DFT results

With TPSS, we obtain for In6 O12 W1 [R-3, no. 148] (+3.6% strain along [0001], no Poisson relaxation) an electron effective mass of 0.22 m_e.
With WC, we obtain for C7 Si4 Ti3 [R3m, no. 160] (remark: doubtful) an electron effective mass of 0.78 m_e.
Calculations on C12H9NOS2 [P2_1/c, no. 14] (at p = 2 GPa) with rVV10 (remark: doubtful: the cell isn't fully relaxed) yield an electron effective mass of 3.54 m_e.
Calculations on GeS2 [I-42d] (-1% biaxial strain in the (100) plane) with DFT-HSE06 yield an electron effective mass of 0.71 m_e.
Calculations on ordered Cd2Ge0.5Si0.5O4 [P2/m, no. 10] (+0.8% biaxial strain parallel to (010)) with DFT-r2SCAN yield an electron effective mass of 0.20 m_e.
Calculations on monoclinic benzene (C6H6) (+3% biaxial strain parallel to (001)) with PBEsol+D3(BJ) yield an electron effective mass of 1.52 m_e.
Calculations on silver cyanide (AgCN) [R3m, no. 160] (+0.5% biaxial strain parallel to (11-20)) with GLLB-SC (remark: doubtful) yield an electron effective mass of 0.80 m_e.
With DFT-HSE06, we obtain for Mg2 N3 Ta1 [C2/c, no. 15] (+1.5% [010] uniaxial strain) an electron effective mass of 0.57 m_e.
With LAK, we obtain for ordered PbS0.4Se0.2Te0.4 [I4mm, no. 107] an electron effective mass of 0.59 m_e.
With DFT-PBEsol, we obtain for Al6 As3 Ga1 Sb4 [R3m, no. 160] (-1.5% biaxial strain parallel to (0001)) an electron effective mass of 0.08 m_e.
Calculations on SrGeF [R-3m] with DFT-PBEsol yield an electron effective mass of 0.08 m_e.
Calculations on As2 S7 [P-1, no. 2] with rev-vdW-DF2 yield an electron effective mass of 0.69 m_e.
With DFT-PBEsol, we obtain for X2-Y2SiO5 [C2/c] (+0.5% biaxial strain in the (010) plane) an electron effective mass of 0.54 m_e.
With DFT-PBEsol, we obtain for ordered Cs0.5Rb0.5HCl2 [I422, no. 97] an electron effective mass of 0.42 m_e.
With DFT-r2SCAN, we obtain for Li2Al2SeS3 [P1] (P1 order with 58% unlike pairs) an electron effective mass of 0.33 m_e.
Calculations on Li1 S3 Ta1 [Pnma, no. 62] (+3% biaxial strain parallel to (010)) with AM05 yield an electron effective mass of 0.94 m_e.
With rev-vdW-DF2, we obtain for HP1-silicon disulfide [P2_1/c, no. 14] (-1.2% [001] uniaxial strain) an electron effective mass of 0.56 m_e.
Calculations on Cu2 Ge1 O4 Pb1 [I222, no. 23] with DFT-r2SCAN yield an electron effective mass of 1.10 m_e.
With DFT-PBEsol, we obtain for ordered CuAl0.25Ga0.75O2 [P1, no. 1] (remark: doubtful: the gap is so narrow that the bands may be inverted) an electron effective mass of 0.77 m_e.
With GAM, we obtain for Ge1 Sc2 Te4 [Fd-3m, no. 227] an electron effective mass of 0.46 m_e.
With DFT (LDA), we obtain for C23H12F3NO6Se4 [P-1, no. 2] (remark: doubtful) an electron effective mass of 5.83 m_e.
Calculations on C7H3ClN2O2 [P-1] (at 1.5 GPa) with DFT (LDA) (remark: doubtful) yield an electron effective mass of 7.70 m_e.
With DFT-r2SCAN, we obtain for RbCoC4O4 [I-4] an electron effective mass of 2.44 m_e.
With GFN1-xTB (tight binding), we obtain for C4 Si1 [R3m, no. 160] an electron effective mass of 0.77 m_e.